Simulation summary

* honeycomb IrNa2O3, (11-2)-oriented surface: r2SCAN E_vac − E_F 3.70 eV
* TaBi24As7S48 [P1]: HSE06 calculated minimum vertical gap between the valence and conduction bands 1.49 eV